First-principles data

NiSn3 (space group P63/m), (0001) surface, 7.9 Å film by optPBE-vdW (remark: doubtful: it includes the strain energy of another functional's geometry) => γ_surf 0.6 J m-2